orthorhombic C2 N2 Ti3 V1 [Cmmm] by HISS → density of states within about 0.2 eV of the Fermi level 0.304 states/eV per atom